First-principles data

With r²SCAN+rVV10 and r²SCAN, we obtain for BaGaSb [P3m1, No. 156] (remark: signs depend on the cell's orientation) a piezoelectric coefficient e15 of -0.33 C/m2, a piezoelectric coefficient e22 of -0.68 C/m2, a piezoelectric coefficient e31 of -0.44 C/m2 and a piezoelectric coefficient e33 of -0.17 C/m2.